Formula & System & Theory & Remark & Result \\
\hline
the aqueous equilibrium [Ta(C2O4)2(OH)2(H2O)]⁻ + C2H2O4 ⇌ [Ta(C2O4)3(H2O)2]⁻ + H2O & ligand, in any protonation state: oxalate & ωB97M-V/SMD//B3LYP-D4 with no outer waters & not checked against measurements, and ωB97M-V/SMD's mean absolute error on binding constants is 9.3 log units & log K_eq at 25 °C 0.4; standard Gibbs free energy change for the reaction at 25 °C -2.3 kJ/mol \\
complexation of aqueous WO(OH)3(H2O)2 by C2H5NO2 to form WO(C2H4NO2)(OH)2(H2O) plus 2 H2O & ligand, in any protonation state: glycinate & ωB97M-V/SMD//B3LYP-D4 with 12 explicit outer waters & not checked against measurements, and ωB97M-V/SMD's mean absolute error on binding constants is 2.5 log units & log K_eq at 25 °C 1.7; standard Gibbs free energy change for the reaction at 25 °C -9.6 kJ/mol \\
the aqueous equilibrium [As(C2O4)(OH)4]⁻ + C2H2O4 ⇌ [As(C2O4)2(OH)2]⁻ + 2 H2O & ligand, in any protonation state: oxalate & LC-ωPBE-D3(BJ)/SMD//B3LYP-D4 with no outer waters & not checked against measurements, and ωB97M-V/SMD's mean absolute error on binding constants is 9.3 log units & log K_eq at 25 °C 4.3 \\
[TiO(OH)4]2- + C2H6O2 = [TiO(C2H4O2)(OH)2]2- + 2 H2O (aqueous) & ligand, in any protonation state: ethylene glycol & ωB97M-V/SMD//B3LYP-D4 with 12 explicit outer waters plus a DLPNO-CCSD(T) correction found without them & not checked against measurements, and ωB97M-V/SMD's mean absolute error on binding constants is 2.5 log units & log K_eq at 25 °C 5.0 \\
the aqueous equilibrium [ReO3(OH)(H2O)] + C4H6O6 ⇌ [ReO3(C4H5O6)(H2O)] + H2O & ligand, in any protonation state: L-tartrate & ωB97M-V/SMD//B3LYP-D4 with 12 explicit outer waters plus a DLPNO-CCSD(T) correction found without them & not checked against measurements, and ωB97M-V/SMD's mean absolute error on binding constants is 2.5 log units; a species may have a lower form & log K_eq at 25 °C 5.4 \\
conversion of [Ge(C2H4NO2)(OH)5]²⁻ and C2H5NO2 to [Ge(C2H4NO2)2(OH)4]²⁻ and H2O in the aqueous phase & ligand, in any protonation state: glycinate & PBE0-D3(BJ)/SMD//B3LYP-D4 with 12 explicit outer waters & not checked against measurements, and ωB97M-V/SMD's mean absolute error on binding constants is 2.5 log units & log K_eq at 25 °C -2.0 \\
formation of [MoO(C2O4)(OH)(H2O)2] and H2O from [MoO(OH)3(H2O)] and C2H2O4 in aqueous solution & ligand, in any protonation state: oxalate & ωB97M-V/C-PCM//B3LYP-D4 with no outer waters & not checked against measurements, and ωB97M-V/SMD's mean absolute error on binding constants is 9.3 log units & log K_eq at 25 °C 7.9 \\
formation of [Hf(C6H4O2)2(H2O)3] and H2O from [Hf(C6H4O2)(OH)2(H2O)2] and C6H6O2 in aqueous solution & ligand, in any protonation state: catecholate & r²SCAN-D4/SMD//B3LYP-D4 with 12 explicit outer waters & not checked against measurements, and ωB97M-V/SMD's mean absolute error on binding constants is 2.5 log units & log K_eq at 25 °C 6.7 \\